PBEsol predicts that KNa3In2Al2 (#115) ([110] axis strained uniaxially by -0.5%) has a lattice constant a of 5.126 Å, a lattice constant c of 7.297 Å, a density of 3.392 g/cm³, a mean distance to the nearest neighbour of 3.125 Å, a shortest distance from Al to its first shell of neighbours of 3.104 Å and a longest distance from Al to its first shell of neighbours of 3.779 Å.
GLLB-SC gives K2MgHfO4 (C2/m) an electron effective mass of 0.98 m_e.
PBE predicts that a sheet of NbSeTe (+2% biaxial strain in its plane) has a work function of 5.13 eV.
PBE gives Sn4C3Ge (#156) a calculated band gap of 0.00 eV.
PET-OMat-S+D3(BJ) (machine-learned potential) predicts that InGaSe2 (#187) has a formation energy of -0.51 eV/atom.
r2SCAN predicts that VSiC2 (#156) (spin-polarized, FM) has a volume of 11.1 Å³/atom.
SevenNet-0 (machine-learned potential) predicts that CePbCuO4 (#107) has a lowest optical phonon at the zone centre (negative if imaginary) of 60.54 cm⁻¹.
vdW-DF-cx gives PbGe2SnTe5 (#156) (P3m1 chemical order, 10% hetero-pairs) (remark: doubtful: it includes the strain energy of another functional's geometry) an energy relative to the P3m1 order with 20% unlike pairs of 4.884 meV/atom.